First-principles data

With DFT (PBE), we obtain for HfZrO4 (Pban) (-1% biaxial strain in the (100) plane) a strain energy E_s of 2.977 meV/atom and an average in-plane stress (σ_xx + σ_yy)/2 (tensile > 0) of -4.004 GPa. With PET-OMat-S (machine-learned potential), we obtain for monoclinic ordered Ge0.5Si0.5O2 (P21) (ε_[100] = +3%, uniaxial) a strain energy E_s of 2.308 meV/atom and a uniaxial stress (tension positive) of 1.612 GPa. With RPBE, we obtain for tetragonal ordered Ba0.5Sr0.5TiO3 (P4mm) (ε_[100] = +1.2%, uniaxial) a strain energy E_s of 0.994 meV/atom and a uniaxial stress (tension positive) of 2.069 GPa. With EAM (force field), we obtain for monoclinic Fe7 Ni1 (C2/m) (ε_[100] = +0.8%, uniaxial) a strain energy E_s of 0.767 meV/atom and a uniaxial stress (tension positive) of 2.634 GPa. With PET-OMat-S (machine-learned potential), we obtain for YLu2ScO6 (R3) (-0.5% biaxial strain in the (11-20) plane) a strain energy E_s of 0.495 meV/atom and an average in-plane stress (σ_xx + σ_yy)/2 (tensile > 0) of -1.143 GPa. Calculations on rhombohedral ordered ZnSe0.875Te0.125 (R3m) (ε_[0001] = +0.75%, uniaxial) with Stillinger-Weber (force field) yield a strain energy E_s of 0.336 meV/atom and a uniaxial stress (tension positive) of 0.613 GPa. With optB88-vdW, we obtain for Ge2ZrTiO6 (R3m) (-1.2% uniaxial strain along [0001]) a strain energy E_s of 0.684 meV/atom and a uniaxial stress (tension positive) of -1.360 GPa. With PET-MAD-S 1.6+D3(BJ) (machine-learned potential), we obtain for monoclinic Al1 O4 Ta1 (C2/m) ((001) plane strained biaxially by -1.5%) a strain energy E_s of 6.943 meV/atom and an average in-plane stress (σ_xx + σ_yy)/2 (tensile > 0) of -6.511 GPa. Calculations on trigonal C1 Ge1 Pb1 S1 (P3m1) ((0001) plane strained biaxially by -1%) with PBE+D3(BJ) yield a strain energy E_s of 3.208 meV/atom and an average in-plane stress (σ_xx + σ_yy)/2 (tensile > 0) of -2.491 GPa. With SevenNet-l3i5 (machine-learned potential), we obtain for a free-standing 2D crystal of Mn1 Ni1 P2 S6 (uniaxial strain of +2% parallel to the shortest primitive vector) a strain energy E_s of 1.603 meV/atom and a 2D uniaxial stress σ (positive in tension) of 0.839 N/m. With r2SCAN+SOC, we obtain for trigonal Al1 In1 N1 Sb1 (P3m1) (ε_[0001] = +2%, uniaxial) (remark: doubtful) a strain energy E_s of 3.727 meV/atom. With DFT (PBE), we obtain for MgCdZnO3 (P3m1) (+4.5% uniaxial strain along [0001]) a strain energy E_s of 14.12 meV/atom and a uniaxial stress (tension positive) of 7.638 GPa. With DFT (PBEsol), we obtain for tetragonal ordered SrHf0.5Ti0.5O3 (P4/mmm) (ε_[100] = -1.5%, uniaxial) a strain energy E_s of 2.503 meV/atom and a uniaxial stress (tension positive) of -4.019 GPa. Calculations on rhombohedral ordered RuGe0.25Si0.75 (R3) (ε_[0001] = -0.75%, uniaxial) with MACE-MPA-0 (machine-learned potential) yield a strain energy E_s of 0.770 meV/atom and a uniaxial stress (tension positive) of -2.457 GPa. With DFT (PBEsol), we obtain for defect chalcopyrite CdGa2Se4 (I-4) (+3% biaxial strain in the (001) plane) a strain energy E_s of 5.398 meV/atom and an average in-plane stress (σ_xx + σ_yy)/2 (tensile > 0) of 1.113 GPa. Calculations on marcasite-type OsAs2 ((010) plane strained biaxially by +1.5%) with DFT (LDA) yield a strain energy E_s of 9.291 meV/atom and an average in-plane stress (σ_xx + σ_yy)/2 (tensile > 0) of 5.657 GPa. With Stillinger-Weber (force field), we obtain for Hg2Zn5S6Te (R3m) (+1% biaxial strain in the (0001) plane) a strain energy E_s of 2.372 meV/atom and an average in-plane stress (σ_xx + σ_yy)/2 (tensile > 0) of 1.662 GPa. Calculations on tetragonal Bi2 Ca1 Mn1 (P4/nmm) (sheared by +4.5% between the [110] and [001] axes) with MACE-MPA-0 (machine-learned potential) (remark: not the ground state) yield a strain energy E_s of 3.453 meV/atom and a shear stress of 0.875 GPa. With DFT (PBE), we obtain for orthorhombic ordered Al0.125In0.125Ga0.75Sb0.75As0.25 (Imm2) (ε_[010] = -1.6%, uniaxial) a strain energy E_s of 1.615 meV/atom and a uniaxial stress (tension positive) of -1.149 GPa. Calculations on hexagonal Al1 B1 Ba1 F2 O3 (P-62c) (ε_[0001] = -0.75%, uniaxial) with PET-OMAD-S+D3(BJ) (machine-learned potential) yield a strain energy E_s of 0.188 meV/atom and a uniaxial stress (tension positive) of -0.689 GPa. Calculations on orthorhombic Co3 Fe2 Pt1 (Cmmm) (ε_[001] = -3%, uniaxial) with EAM (force field) yield a strain energy E_s of 3.304 meV/atom and a uniaxial stress (tension positive) of -3.100 GPa. Calculations on Bi4AsO4I (C2/m) (+2.25% uniaxial strain along [100], other dimensions held) with DFT (PBEsol) yield a strain energy E_s of 3.304 meV/atom and a uniaxial stress (tension positive) of 2.359 GPa. Calculations on alpha-quartz SiO2 (P3121) (+2.4% biaxial strain in the (0001) plane, other dimensions held) with Tersoff (force field) yield a strain energy E_s of 7.916 meV/atom and an average in-plane stress (σ_xx + σ_yy)/2 (tensile > 0) of 3.816 GPa. Calculations on trigonal ordered Ge0.5SiSn0.5C (P3m1) (ε_[11-20] = +1.6%, uniaxial) with SevenNet-0 (machine-learned potential) yield a strain energy E_s of 1.614 meV/atom and a uniaxial stress (tension positive) of 2.102 GPa.